Calculated properties

Within r2SCAN, an O atom (bonded to 3 In and 1 Ga; 3.69 Å from the defect) at an O vacancy holding one H (charge +1; as H on metal; the missing O was bonded to 1 In and 2 Zn; nearest metals Zn at 1.8 Å, In at 2.2 Å, Zn at 2.3 Å, In at 2.8 Å and Ga at 3.1 Å) in a-InGaZnO4 (cooling rate 270 K/ps) (remark: not checked against measurements; a learned potential made the glass; includes a lasting rearrangement of the glass; without the cell's charged background, about 0.2 eV higher per unit of positive charge; with the core hole its sign may differ) is found to have an initial-state O 1s core-level shift (CLS) from the mean O binding energy in the defect-free film of -0.13 eV and an initial-state oxygen 1s core-electron binding energy minus that of the same atom without the defect of 0.17 eV.
An O atom (bonded to 3 Ga; 3.19 Å from the defect) at an O vacancy (charge 0; the missing O was bonded to 3 Ga; nearest metals Ga at 1.7 Å, Ga at 1.9 Å, Ga at 3.1 Å, Ga at 3.2 Å and Ga at 3.7 Å) in Ga2O3 with an amorphous structure was studied in r2SCAN (remark: not checked against measurements; a learned potential made the glass; includes a lasting rearrangement of the glass; with the core hole its sign may differ), where its initial-state O 1s core-level shift (CLS) from the mean O binding energy in the defect-free film equals -0.21 eV and its initial-state oxygen 1s core-electron binding energy minus that of the same atom without the defect equals 0.01 eV.